Mg/Ti co-substituted wurtzite GaN with cation-site fractions of 16.7% Mg and 16.7% Ti, (0001) epitaxial film, +2% biaxial strain, alloy modeled by one Ga<sub>32</sub>Mg<sub>8</sub>Ti<sub>8</sub>N<sub>48</sub> SQS by DFT-LDA (remark: not checked against measurements) -> lattice parameter a 3.267 Å, unit-cell dimension along the c axis 5.052 Å